First-principles data

Task: estimate the DFT (r2SCAN) result for Li3Ca2PN4 (P21).
Answer: magnetic moment per atom 0.00 Bohr magnetons per atom

Task: estimate the r2SCAN+rVV10 result for CdInPTe (R3m, rhombohedral).
Answer: magnetic moment per atom 0.00 Bohr magnetons per atom

Q: What does DFT (r2SCAN) give for V₉Mn₈Fe₂ (R3, rhombohedral)?
A: The magnetic moment per atom is 0.30 Bohr magnetons per atom.

Q: What does DFT (r2SCAN) give for Na6WSiS8 (I-4)?
A: The magnetic moment per atom is 0.00 Bohr magnetons per atom.

Task: estimate the r2SCAN+rVV10 result for Cs2MgCl4 (I4/mmm).
Answer: magnetic moment per atom 0.00 Bohr magnetons per atom

Q: What does DFT (r2SCAN) give for PdZnAl₄As₄ (I-4, tetragonal)?
A: The magnetic moment per atom is 0.00 Bohr magnetons per atom.

Task: estimate the DFT (r2SCAN) result for Mg₇Nb₁₈O₃₆ (P-3m1, trigonal).
Answer: magnetic moment per atom 0.00 Bohr magnetons per atom

Q: What does DFT (r2SCAN) give for FeSi₁₅H₁₄ (P1, triclinic)?
A: The magnetic moment per atom is 0.00 Bohr magnetons per atom.

Task: estimate the DFT (r2SCAN) result for NdY₂Ta₃O₁₂ (C2/c, monoclinic) (remark: 4f moments left out).
Answer: magnetic moment per atom 0.00 Bohr magnetons per atom

Task: estimate the DFT (PBEsol) result for Tl3CaCdTa3O14 (C2/c).
Answer: magnetic moment per atom 0.00 Bohr magnetons per atom

Task: estimate the DFT (r2SCAN) result for MoOsC (P6₃mc, hexagonal).
Answer: magnetic moment per atom 0.00 Bohr magnetons per atom

Task: estimate the DFT (r2SCAN) result for CaYAlHfO6 (P-1).
Answer: magnetic moment per atom 0.00 Bohr magnetons per atom